compound & case & theory & result \\
\hline
(0001)-oriented α-Al2O3 with a hydroxylated surface, 15.3 bridge-bonded OH per nm² & reaction O-H* + O-AlMe(OiPr)* → (O)2Al(OiPr)* + CH4 (later ligand exchange; following O-H* + AlMe2(OiPr) → O-AlMe(OiPr)* + CH4; the grafted Al is bonded to one O and one OH of the surface), cell cross-section 1.37 nm² parallel to the surface & r2SCAN+rVV10 & q_B(reacting O, TS) -1.59 e; q_B(reacting H, TS) 0.45 e; q_B(reacting Al, TS) 2.57 e; q_B(reacting C, TS) -0.58 e \\
hydroxylated (101) surface of α-cristobalite SiO2, 4.9 OH nm⁻², all single silanols & reaction O-AlMe2* + NH3 → O-AlMe(NH2)* + CH4 (co-reactant's ligand exchange; following O-H* + AlMe3 → O-AlMe2* + CH4; the grafted Al is bonded to one O and one OH of the surface), cell cross-section 1.63 nm² parallel to the surface & r2SCAN+rVV10 & q_B(reacting O, TS) -1.55 e; q_B(reacting Al, TS) 2.49 e; q_B(reacting C, TS) -0.65 e; q_B(reacting N, TS) -1.34 e \\